Calculated properties

| formula | symmetry | functional | mean atomic volume [Å³ per atom] |
|---|---|---|---|
| Ti6PdGe | Pm-3 | r²SCAN | 16 |
| CrF₆Na₂Rb | P2₁/c | r²SCAN+U | 15 |
| AlLaZn | C2/m | r²SCAN | 23 |
| Mg2Zr2Pt3 | R3m | r²SCAN | 19 |
| antiperovskite Nd3PbN | Pm-3m | r²SCAN+rVV10 | 25 |
| Nb₆NiRu₅ | C2/m | r²SCAN | 16 |
| Ga₂Rh₅Y₃ | P4/mbm | r²SCAN | 18 |
| C₁₄H₁₀CuN₆O₄ | Cc | r²SCAN+rVV10 | 11 |